Computed values

rhombohedral MnCo in R-3m by PBEsol+DMFT (remark: not the ground state) => largest persistent d-electron local moment in the paramagnet 0.854 μ_B, largest equal-time local magnetic moment of any d shell 2.220 μ_B, quasi-particle mass in units of the bare band mass 1.876
monoclinic MoVPt2S8 in P2, same cell size and shape as MoVPt2Se8 by PBEsol+DMFT => largest persistent d-electron local moment in the paramagnet 0.979 μ_B, largest equal-time local magnetic moment of any d shell 1.991 μ_B, quasi-particle mass in units of the bare band mass 1.945
orthorhombic MgNi5 in Cmmm by PBEsol+DMFT => largest persistent d-electron local moment in the paramagnet 0.245 μ_B, largest equal-time local magnetic moment of any d shell 1.006 μ_B, quasi-particle mass in units of the bare band mass 2.089
orthorhombic Co4Ni5Pt in Amm2, [100]–[001] shear strain: +5.4% by PBEsol+DMFT => largest persistent d-electron local moment in the paramagnet 1.151 μ_B, largest equal-time local magnetic moment of any d shell 1.719 μ_B, quasi-particle mass in units of the bare band mass 2.551
VMo3S7Se in P3m1, on the lattice of TaMo3S7Se by PBEsol+DMFT => largest persistent d-electron local moment in the paramagnet 0.519 μ_B, largest equal-time local magnetic moment of any d shell 1.823 μ_B, quasi-particle mass in units of the bare band mass 1.500
monoclinic Cr2TiTe2Se2 in Cm by PBEsol+DMFT => largest persistent d-electron local moment in the paramagnet 3.677 μ_B, largest equal-time local magnetic moment of any d shell 3.854 μ_B
α-Ti in P63/mmc, -0.5% biaxial strain in the (11-20) plane by PBEsol+DMFT => largest persistent d-electron local moment in the paramagnet 0.129 μ_B, largest equal-time local magnetic moment of any d shell 1.679 μ_B, quasi-particle mass in units of the bare band mass 1.210
anti-CdI2-type Ti2O in P-3m1, +1% uniaxial deformation along [0001], cell otherwise fixed by PBEsol+DMFT => largest persistent d-electron local moment in the paramagnet 0.076 μ_B, largest equal-time local magnetic moment of any d shell 1.577 μ_B, quasi-particle mass in units of the bare band mass 1.228
hexagonal Ni5Si in P-62m by PBEsol+DMFT => largest persistent d-electron local moment in the paramagnet 0.156 μ_B, largest equal-time local magnetic moment of any d shell 1.015 μ_B, quasi-particle mass in units of the bare band mass 1.669
monoclinic VAu in P21/m by PBEsol+DMFT => largest persistent d-electron local moment in the paramagnet 0.307 μ_B, largest equal-time local magnetic moment of any d shell 1.945 μ_B, quasi-particle mass in units of the bare band mass 1.303
orthorhombic SrCu3O4 in Cmmm by PBEsol+DMFT => largest persistent d-electron local moment in the paramagnet 0.468 μ_B, largest equal-time local magnetic moment of any d shell 0.910 μ_B, quasi-particle mass in units of the bare band mass 3.399
PtCoNi in P3m1 by PBEsol+DMFT => largest persistent d-electron local moment in the paramagnet 1.475 μ_B, largest equal-time local magnetic moment of any d shell 1.855 μ_B, quasi-particle mass in units of the bare band mass 3.033